According to DFT-r2SCAN, an In atom (bonded to 6 O; 3.83 Å from the defect) at an O vacancy holding one H (charge -1; as H on metal; the missing O was bonded to 1 In, 1 Ga and 2 Zn; nearest metals Zn at 1.7 Å, Zn at 1.8 Å, Ga at 1.8 Å, In at 2.6 Å and Zn at 3.3 Å) in amorphous InGaZnO$_4$ cooled from the melt at 270 K/ps (remark: not checked against measurements; a learned potential made the glass; it may ionize in a larger cell; metals trap two of the electrons, and in HSE06 such forms are almost never as stable as charge +1; without the cell's charged background, about 0.2 eV higher per unit of positive charge; with the core hole its sign may differ) has an initial-state In 1s core-level shift (CLS) from the mean In binding energy in the defect-free film of 0.02 eV and a change in the atom's initial-state In 1s binding energy on introducing the defect of 0.01 eV.